First-principles data

r²SCAN gives Zn₃Ta₂O₈ (C2/c) a calculated density of 7.14 g/cm³, an energy relative to competing phases of 0 meV per atom and a cohesive energy per atom of 5.72 eV/atom.

r²SCAN predicts that CaSb₃O₇ (P2₁/c) (non-spin-polarized) has a cell volume per atom of 15 Å³ per atom.

r²SCAN+rVV10 predicts that CdPb₂Bi₂ (I4/mmm) has a cell volume per atom of 36 Å³ per atom.

r²SCAN gives zinc-blende BeS (F4̄3m) a total magnetic moment per atom of 0.0 Bohr magnetons per atom.

r²SCAN+U predicts that fresnoite (Ba₂TiSi₂O₈) has a computed lowest direct bandgap of 4.63 eV.

r²SCAN+U gives FeVO₄-I (remark: without scattering by spins) a r2SCAN+U phonon thermal conductivity in the a direction at room temperature from Boltzmann transport theory of 3.58 W/(m K), a κ_lat,b (300 K, BTE, r²SCAN+U) of 3.50 W/(m K), a κ_L along c at room temperature (r2SCAN+U, phonon BTE) of 3.26 W/(m K), a maximum directional κ_L at room temperature from the r2SCAN+U phonon Boltzmann transport equation of 3.74 W/(m K) and an average lattice thermal conductivity of the isotopically pure crystal at room temperature (BTE, r2SCAN+U) of 3.47 W/(m K).

r²SCAN+rVV10 predicts that zinc-blende InAs (F4̄3m) (temperature: 600) has a lattice contribution to the thermal conductivity at 600 K, maximized over direction (Boltzmann equation, r2SCAN functional) of 10.71 W/(m K), an isotopically pure average lattice thermal conductivity at 600 K (r2SCAN, BTE) of 10.72 W/(m K), a 4ph scattering rate Γ_4ph normalised by the total rate for heat-carrying modes at 600 K (BTE with r2SCAN force constants) of 34.9 %, a phonon mean free path at 50% cumulative lattice thermal conductivity at 600 K (BTE, r2SCAN) of 182.0 nm, a lattice contribution to the thermal conductivity along a at 600 K (Boltzmann transport, r2SCAN functional) of 10.71 W/(m K) and a κ_lat,b (600 K, BTE, r2SCAN) of 10.71 W/(m K).

r²SCAN predicts that Rb₂Cd(CO₃)₂ (R3̄m) has a computed band-gap energy of 3.4 eV.

r²SCAN gives NaHf₃N₄ (P6₃/mmc) a formation energy of -1.7 eV/atom.

r²SCAN+rVV10 predicts that Li₂P₂S₆ (C2/m) has a computed band-gap energy of 2.1 eV.

r²SCAN gives ordered Zr₀.₂₅Ti₀.₇₅N (Cmmm) a r2SCAN resistivity of a square wire of width 8 nm at room temperature, including any spin-orbit correction of 25.8 μΩ-cm, a r2SCAN Drude scattering time τ of electrons at room temperature, including any SOC correction of 4.4 fs, a phonon contribution to the resistivity at 77 K from Ziman's formula with the r2SCAN functional and any spin-orbit coupling (SOC) correction of 1.96 μΩ-cm, an unscreened plasma frequency (r2SCAN, spin-orbit corrected where applicable) of 7.23 eV, a r2SCAN phonon-limited temperature coefficient of resistivity α at room temperature with any correction for spin-orbit coupling of 0.420 % per K and a resistivity anisotropy ρ_max/ρ_min of 1.07.

r²SCAN predicts that FeIr (Pmma) (no spin) has a cell volume per atom of 12 Å³ per atom.

r²SCAN gives Nd₂O₂(O₂) (C2/m) a formation energy of -3.1 eV/atom.

r²SCAN+rVV10 gives Mg₃TeO₆ (R3̄) a mean time between polar phonon emissions by a hot electron of 3.2 fs, a rate of energy dissipation of a hot electron by POP scattering of 24.779 eV/ps, a hot-electron mass of 0.475 m_e and a Pekar factor 1/ε_∞ − 1/ε_0 for hot-carrier cooling of 0.2034.

r²SCAN predicts that the (112̄0) SmPdCd surface (P6̄2m) has a surface energy σ of 1.1 J/m².

r²SCANh predicts that BeCdSi2P4 (I-4) (remark: without LO-TO splitting) has a highest Γ-point phonon frequency of 526 cm^-1.

r²SCAN gives Ru4Rh5 (I4/mmm) an elastic shear modulus of 189 GPa and a modulus of elasticity of 469 GPa.

r²SCAN+rVV10 predicts that Cd₃Nb₆O₁₁ (P3̄m1) has a cell volume per atom of 13 Å³ per atom.

HSEsol predicts that CuIn₃Sb₂Te₂ (P4̄m2) has a cell volume per atom of 32 Å³ per atom.

PBEsol, with HSE06's band energies gives Al₅As₃Se₃ (Pmm2) an acoustic-phonon contribution to the hole resistivity, to the nearest 5% of 5 %, a momentum relaxation time τ_m for holes of 5 fs, a hole mobility along the highest-mobility axis (full matrix elements) of 22 cm² V⁻¹ s⁻¹, an absolute value of the Seebeck coefficient S at p = 10¹⁸ cm⁻³ (p-type, same model) of 530 μV K⁻¹, a HSE06 valence-band density-of-states mass of 2.31 m_e and a p-type weighted mobility of 31 cm² V⁻¹ s⁻¹.

r²SCAN, for the best-conducting or the mean polarisation gives NaAg₂Te₂ (P3̄m1) a lowest plasmon energy (best-conducting or mean polarization) of 1.89 eV.

r²SCAN+rVV10 predicts that GaAlO₃ (Pna2₁) has an elastic shear modulus of 93 GPa and a modulus of elasticity of 244 GPa.

HSE06 gives K₃Cu₃As₂ (R3̄m) (temperature: 300) a phonon thermal conductivity in the direction of highest conductivity at room temperature from HSE06 Boltzmann transport calculations of 0.86 W/(m K), a mean lattice contribution to the thermal conductivity at room temperature with all elements monoisotopic (Boltzmann equation, HSE06) of 0.82 W/(m K), a fractional four-phonon scattering rate Γ_4/Γ_tot of heat-carrying phonons at room temperature from the HSE06 Boltzmann transport equation (BTE) of 19.8 %, a phonon mean free path at 50% cumulative lattice thermal conductivity at room temperature (BTE, HSE06) of 10.1 nm, an aa component of the lattice thermal conductivity tensor at room temperature (phonon Boltzmann equation, DFT-HSE06) of 0.86 W/(m K) and a b-axis lattice thermal conductivity at room temperature (HSE06, phonon BTE) of 0.86 W/(m K).

HSE06 predicts that CuGa₂AsS₂ (I4̄m2) has a computed band-gap energy of 1.2 eV.